Computed values

Hf3TiN4 [Pmmm, #47], Zr_{Hf} (site 1 of 2), 1 out of 12
functional: PBEsol
density of electronic states g(E) within roughly 0.4 eV on either side of the Fermi level: 0.329 states/eV per atom

TaGe2 [P3_212, #153], Vac_{Ta}^{0}, 27-atom supercell
functional: rev-vdW-DF2
density of electronic states g(E) within roughly 0.4 eV on either side of the Fermi level: 0.340 states/eV per atom